First-principles data

PBEsol+D3(BJ) gives ordered Mg0.5Hg0.5S [P3m1] an effective mass of electrons of 0.12 m0. r2SCAN+D3(BJ) gives BaIn2O4 [R-3m] an effective mass of electrons of 0.41 m0. HSE12 predicts that PbSnZn2Te4 [P3m1] has an effective mass of electrons of 0.50 m0. DFT-r2SCAN gives LaYTa2O8 [I-4] an effective mass of electrons of 2.94 m0. r2SCAN+D4 predicts that C5H8NO3PS [P21/c] (at p = 1.5 GPa) (remark: doubtful) has an effective mass of electrons of 6.93 m0. optPBE-vdW predicts that C10Br8N2 [P21/c] (at p = 2 GPa) has an effective mass of electrons of 1.92 m0. r2SCAN+rVV10 predicts that Pb3O4 [Pbam] (under biaxial strain of +1% in the (001) plane, other dimensions fixed) has an effective mass of electrons of 0.54 m0. rVV10 gives Na2H16SO12 [P-1] ((001) in-plane biaxial strain of +1.5%) an effective mass of electrons of 0.51 m0. r2SCAN+D3(BJ) gives WSSe [P3m1] ((0001) in-plane biaxial strain of +1.5%) an effective mass of electrons of 0.40 m0. DFT-PBEsol gives Ba2Sr4N3H3 [C2/m] (+1.5% biaxial strain in the (010) plane, other dimensions held) an effective mass of electrons of 0.56 m0. LAK gives BaAl2TiO6 [P4/mmm] an effective mass of electrons of 1.12 m0. DFT-r2SCAN gives Cd6S2SeTe3 [Cm] (+2% biaxial strain in the (001) plane) an effective mass of electrons of 0.10 m0. DFT-PBEsol gives YTiTaO6 [P-31c] an effective mass of electrons of 1.73 m0. DFT-HSE06 gives Y2ZnSnN4 [Pm] an effective mass of electrons of 0.16 m0. TASK predicts that RbLi2BrCl2 [Immm] (uniaxial strain ∥ [010]: +1.6%, transverse dimensions constant) has an effective mass of electrons of 0.46 m0. DFT (LDA) gives C10H8Cl2F2N2Pt [P-1] (at p = 1.5 GPa) an effective mass of electrons of 1.86 m0. DFT-PBEsol predicts that Cu3AgTiTe4 [I222] (-2.4% biaxial strain in the (001) plane, other dimensions held) has an effective mass of electrons of 0.79 m0. mTASK gives Be2Zn3S5 [R3m] (using the Be2Zn3Se5 cell parameters) an effective mass of electrons of 0.32 m0. DFT-PBEsol predicts that MgHg2ZnTe4 [Pmm2] (-2% uniaxial strain along [001]) has an effective mass of electrons of 0.04 m0. DFT-r2SCAN gives Li2TlGaSe4 [Ama2] an effective mass of electrons of 0.11 m0. DFT-r2SCAN predicts that Na6PO5Br [F-43m] has an effective mass of electrons of 0.44 m0. HLE17 gives spinel CdAl2O4 (at p = 4 GPa) an effective mass of electrons of 0.37 m0. SG4 gives RbY2TlSe4 [P-6m2] (+2% biaxial strain in the (11-20) plane) (remark: doubtful) an effective mass of electrons of 0.66 m0. DFT-r2SCAN predicts that Hf3Sn2O10 [R-3m] has an effective mass of electrons of 0.50 m0.